wurtzite GaN [P63mc], Mn on Ga's site next to a vacancy of N, charge -1, spin 2, about C1 symmetry, nucleus: Ga with 3 N at 1.96 to 2.00 Å, 2.82 Å from the atom with the most spin by HSE06 hybrid DFT (remark: may be spin-contaminated; the isotropic part lacks core polarization) => ⁶⁹Ga A-tensor eigenvalue of least magnitude -88.8 MHz, intermediate-magnitude principal value of the ⁶⁹Ga hyperfine tensor -91.8 MHz, ⁶⁹Ga A-tensor eigenvalue of largest magnitude -100 MHz
monoclinic gallium oxide, point defect C_i, charge +1, spin 1/2, about C1 symmetry, nucleus: Ga with 6 O at 1.93 to 2.08 Å, 3.2 Å from the atom with the most spin by HSE06 hybrid DFT (remark: this charge is never the stable one; the isotropic part lacks core polarization) => ⁶⁹Ga A-tensor eigenvalue of least magnitude 132 MHz, intermediate-magnitude principal value of the ⁶⁹Ga hyperfine tensor 132 MHz, ⁶⁹Ga A-tensor eigenvalue of largest magnitude 146 MHz
gallium arsenide, Ga_As-Ga_As pair, charge -1, spin 1/2, about C1 symmetry, nucleus: Ga with 3 As at 2.45 Å and 1 Ga at 2.55 Å, 2.55 Å from the atom with the most spin by HSE06 hybrid DFT (remark: sensitive to the k-mesh; the isotropic part lacks core polarization) => ⁶⁹Ga A-tensor eigenvalue of least magnitude 207 MHz, intermediate-magnitude principal value of the ⁶⁹Ga hyperfine tensor 209 MHz, ⁶⁹Ga A-tensor eigenvalue of largest magnitude 392 MHz
gallium phosphide, point defect As_Ga, charge -1, spin 1/2, about C3v symmetry, nucleus: Ga with 4 P at 2.35 to 2.37 Å, 3.14 Å from the atom with the most spin, mean of 3 alike by HSE06 hybrid DFT (remark: the isotropic part lacks core polarization) => ⁶⁹Ga A-tensor eigenvalue of least magnitude -21.5 MHz, intermediate-magnitude principal value of the ⁶⁹Ga hyperfine tensor -24.5 MHz, ⁶⁹Ga A-tensor eigenvalue of largest magnitude -28.3 MHz